{"formula": "monoclinic zirconia", "case": "As-on-O substitution (As_O), on O bonded to 4 Zr at 2.21 Å on average, magnetization 0 μB per cell at charge +5 and 1 μB per cell at charge +4, not the lowest-energy form at charge +5", "xc": "hybrid DFT (HSE06)", "remark": "it has rearranged away from the named sites; one charge is never the lowest (negative U); an unsure charge correction; such energies were too low in their lab check", "vertical emission energy for radiative electron capture at charge state +5 [eV]": 0.83, "vertical excitation energy from the defect level to the CBM, initial charge state +4 [eV]": 5.12}